Simulation summary

r2SCAN+rVV10 with PBEsol's Born charges and ε∞ run on TiO2:Mg (rutile, 1 Mg_Ti + 1 V_O in 8 f.u.), single-domain epitaxial (001) film at 0 K, biaxial strain of 0%, fixed cell, most stable of the arrangements tested, Cm phase, ideal rutile frame with a ≤ b (remark: this method missed its lab check; undoped rutile TiO2 comes out much too soft) finished: permittivity between fields of ±1 MV/cm (normal to the film) = 93.3, polarization induced by 1 MV/cm (normal to the film, in the stiffer sense) = 7.92 μC/cm², energy density stored at 1 MV/cm (normal to the film, in the stiffer sense) = 3.80 J/cm³
LDA run on rutile TiO2 with 1 Zn for Ti and 1 W for Ti in 8 formula units, lowest arrangement found, stress-free, space group Cm, the ideal rutile cell's axes a ≤ b, single domain at 0 K and fixed strain (remark: the same calculation in r2SCAN+rVV10 missed its lab check; functionals give different space groups; the cell is polar, so this may be a frozen ferroelectric's response; undoped rutile TiO2 comes out much too soft) finished: permittivity between fields of ±1 MV/cm (along b) = 119, polarization induced by 1 MV/cm (along b, in the stiffer sense) = 9.36 μC/cm², energy density stored at 1 MV/cm (along b, in the stiffer sense) = 4.33 J/cm³, polarization induced by 1 MV/cm (along b, in the softer sense) = 11.57 μC/cm², energy density stored at 1 MV/cm (along b, in the softer sense) = 5.89 J/cm³
r2SCAN+rVV10 with PBEsol's Born charges and ε∞ run on perovskite SrTiO3 with 1 Ba for Sr in 4 formula units, (110) film at 0% biaxial strain, space group Pm, pseudocubic axes a ≤ b, single domain at 0 K and fixed strain (remark: this method missed its lab check; for one orientation of the dopants; seems to include a switch that may be irreversible; the cell is polar, so this may be a frozen ferroelectric's response; omits the quantum motion that keeps real SrTiO3 non-polar) finished: permittivity between fields of ±1 MV/cm (normal to the film) = 314, polarization induced by 1 MV/cm (normal to the film, in the stiffer sense) = 8.41 μC/cm², energy density stored at 1 MV/cm (normal to the film, in the stiffer sense) = 3.73 J/cm³
r2SCAN+rVV10 with PBEsol's Born charges and ε∞ run on rutile TiO2 with 1 Al for Ti and 1 interstitial H in 8 formula units, lowest arrangement found, (101) film clamped to the lattice of RuO2, space group P1, the ideal rutile cell's axes, single domain at 0 K and fixed strain (remark: this method missed its lab check; for one orientation of the dopants; undoped rutile TiO2 comes out much too soft) finished: permittivity between fields of ±1 MV/cm (normal to the film) = 118, polarization induced by 1 MV/cm (normal to the film, in the stiffer sense) = 9.44 μC/cm², energy density stored at 1 MV/cm (normal to the film, in the stiffer sense) = 4.55 J/cm³
PBEsol run on 8-formula-unit anatase TiO2 cell containing 4 La_Ti and 2 oxygen vacancies (V_O), lowest-energy arrangement identified, zero stress, space group P21/c, ideal anatase setting with a ≤ b, monodomain, clamped (constant-strain) response at 0 K (remark: the same calculation in r2SCAN+rVV10 missed its lab check; the anatase cell is probably only metastable; the anatase cell is partly reconstructed) finished: permittivity between fields of ±1 MV/cm (along b) = 15.1, polarization induced by 1 MV/cm (along b) = 1.25 μC/cm², energy density stored at 1 MV/cm (along b) = 0.63 J/cm³
PBEsol run on rutile TiO2 with 2 Al for Ti and 1 O vacancy in 8 formula units, lowest arrangement found, (101) film at +2% biaxial strain, space group P1, the ideal rutile cell's axes, single domain at 0 K and fixed strain (remark: the same calculation in r2SCAN+rVV10 missed its lab check; the cell is polar, so this may be a frozen ferroelectric's response; undoped rutile TiO2 comes out much too soft) finished: permittivity between fields of ±1 MV/cm (normal to the film) = 71.6, polarization induced by 1 MV/cm (normal to the film, in the stiffer sense) = 5.96 μC/cm², energy density stored at 1 MV/cm (normal to the film, in the stiffer sense) = 2.90 J/cm³
r2SCAN+rVV10 with PBEsol's Born charges and ε∞ run on Sn-substituted rutile TiO2 (1 Sn_Ti per 16-f.u. cell), stress-free, space group Fmmm, the ideal rutile cell's axes a ≤ b, single domain at 0 K and fixed strain (remark: this method missed its lab check; functionals disagree on whether it's polar; undoped rutile TiO2 comes out much too soft) finished: permittivity between fields of ±1 MV/cm (along c) = 277, polarization induced by 1 MV/cm (along c) = 24.40 μC/cm², energy density stored at 1 MV/cm (along c) = 9.63 J/cm³
r2SCAN+rVV10 with PBEsol's Born charges and ε∞ run on perovskite (SrTiO3)_8 containing 1 substitutional Sn at Ti positions, stress-free, space group R3, pseudocubic axes a ≤ b ≤ c, single domain at 0 K and fixed strain (remark: this method missed its lab check; seems to include a switch that may be irreversible; the cell is polar, so this may be a frozen ferroelectric's response; omits the quantum motion that keeps real SrTiO3 non-polar) finished: permittivity between fields of ±1 MV/cm (along c) = 205, polarization induced by 1 MV/cm (along c, in the stiffer sense) = 7.89 μC/cm², energy density stored at 1 MV/cm (along c, in the stiffer sense) = 3.38 J/cm³, polarization induced by 1 MV/cm (along c, in the softer sense) = 28.15 μC/cm², energy density stored at 1 MV/cm (along c, in the softer sense) = 5.65 J/cm³